1. Ga8Ag (I4/mmm): r²SCAN bandwidth of hyperbolic dispersion 0.00 eV, mean imaginary dielectric constant ε₂ due to interband transitions at wavelengths of 800 to 2500 nm 112
2. CaIn2Ga (I4/mmm): r²SCAN bandwidth of hyperbolic dispersion 0.00 eV, mean imaginary dielectric constant ε₂ due to interband transitions at wavelengths of 800 to 2500 nm 55
3. Sn3Rh4Ca2Sb (P-4m2): r²SCAN bandwidth of hyperbolic dispersion 0.00 eV, mean imaginary dielectric constant ε₂ due to interband transitions at wavelengths of 800 to 2500 nm 40
4. GaLa3O (P4/mmm): r²SCAN bandwidth of hyperbolic dispersion 0.00 eV, mean imaginary dielectric constant ε₂ due to interband transitions at wavelengths of 800 to 2500 nm 37
5. InZrSb (P4/nmm): r2SCAN+rVV10 bandwidth of hyperbolic dispersion 0.00 eV, mean imaginary dielectric constant ε₂ due to interband transitions at wavelengths of 800 to 2500 nm 28
6. Mg5Ba (P6/mmm): r²SCAN bandwidth of hyperbolic dispersion 0.00 eV, mean imaginary dielectric constant ε₂ due to interband transitions at wavelengths of 800 to 2500 nm 35
7. Pt2YBaP2 (P-3m1): r²SCAN bandwidth of hyperbolic dispersion 0.23 eV, mean imaginary dielectric constant ε₂ due to interband transitions at wavelengths of 800 to 2500 nm 22
8. BiIn2Ag2 (P4/mbm): r²SCAN bandwidth of hyperbolic dispersion 0.00 eV, mean imaginary dielectric constant ε₂ due to interband transitions at wavelengths of 800 to 2500 nm 73